{"compound": "SrSnN₂", "space_group": "I-42d", "method": "DFT-r2SCAN", "frequency of the strongest IR mode [cm-1]": 479, "IR intensity of the most intense mode [km/mol]": 1858, "sum of infrared (IR) band intensities [km/mol]": 3936, "highest longitudinal-optic (LO) polar mode frequency [cm-1]": 698}
{"compound": "CaPdP2O7", "space_group": "Imma", "method": "DFT-r2SCAN", "frequency of the strongest IR mode [cm-1]": 980, "IR intensity of the most intense mode [km/mol]": 1645, "sum of infrared (IR) band intensities [km/mol]": 7135, "highest longitudinal-optic (LO) polar mode frequency [cm-1]": 1277}
{"compound": "Ba3Cu3Sc4O12", "space_group": "I4/mcm", "method": "r²SCAN and HSE06", "frequency of the strongest IR mode [cm-1]": 447, "IR intensity of the most intense mode [km/mol]": 3070, "sum of infrared (IR) band intensities [km/mol]": 18876, "highest longitudinal-optic (LO) polar mode frequency [cm-1]": 703}
{"compound": "Cs₂Mg(SCN)₄·2H₂O", "space_group": "C2/c", "method": "r²SCAN+rVV10 and r²SCAN", "frequency of the strongest IR mode [cm-1]": 2125, "IR intensity of the most intense mode [km/mol]": 2023, "sum of infrared (IR) band intensities [km/mol]": 10345, "highest longitudinal-optic (LO) polar mode frequency [cm-1]": 3741}
{"compound": "AlSe", "space_group": "P63/mmc", "method": "r²SCAN+rVV10 and r²SCAN", "frequency of the strongest IR mode [cm-1]": 298, "IR intensity of the most intense mode [km/mol]": 422, "sum of infrared (IR) band intensities [km/mol]": 464, "highest longitudinal-optic (LO) polar mode frequency [cm-1]": 349}
{"compound": "BaGaH₅", "space_group": "P2₁", "method": "DFT-r2SCAN", "frequency of the strongest IR mode [cm-1]": 622, "IR intensity of the most intense mode [km/mol]": 1739, "sum of infrared (IR) band intensities [km/mol]": 10275, "highest longitudinal-optic (LO) polar mode frequency [cm-1]": 2013}
{"compound": "Cd₂P₃I", "space_group": "C2/c", "method": "DFT-r2SCAN", "frequency of the strongest IR mode [cm-1]": 257, "IR intensity of the most intense mode [km/mol]": 116, "sum of infrared (IR) band intensities [km/mol]": 741, "highest longitudinal-optic (LO) polar mode frequency [cm-1]": 438}
{"compound": "BaAg₂S₂", "space_group": "P-3m1", "method": "DFT-r2SCAN", "frequency of the strongest IR mode [cm-1]": 157, "IR intensity of the most intense mode [km/mol]": 897, "sum of infrared (IR) band intensities [km/mol]": 1396, "highest longitudinal-optic (LO) polar mode frequency [cm-1]": 243}
{"compound": "Y2GeTe4", "space_group": "C2/m", "method": "r²SCAN+rVV10 and r²SCAN", "frequency of the strongest IR mode [cm-1]": 141, "IR intensity of the most intense mode [km/mol]": 785, "sum of infrared (IR) band intensities [km/mol]": 3122, "highest longitudinal-optic (LO) polar mode frequency [cm-1]": 199}
{"compound": "Ba₂CuO₂Br", "space_group": "R-3m", "method": "r²SCAN+rVV10 and r²SCAN", "frequency of the strongest IR mode [cm-1]": 302, "IR intensity of the most intense mode [km/mol]": 944, "sum of infrared (IR) band intensities [km/mol]": 1861, "highest longitudinal-optic (LO) polar mode frequency [cm-1]": 688}
{"compound": "Hf₂Ni₂InBi", "space_group": "I-42d", "method": "DFT-r2SCAN", "frequency of the strongest IR mode [cm-1]": 216, "IR intensity of the most intense mode [km/mol]": 958, "sum of infrared (IR) band intensities [km/mol]": 1603, "highest longitudinal-optic (LO) polar mode frequency [cm-1]": 240}
{"compound": "SrMnTi(PO₄)₃", "space_group": "Cc", "method": "r²SCAN+U and HSE06", "frequency of the strongest IR mode [cm-1]": 944, "IR intensity of the most intense mode [km/mol]": 1982, "sum of infrared (IR) band intensities [km/mol]": 22085, "highest longitudinal-optic (LO) polar mode frequency [cm-1]": 1245}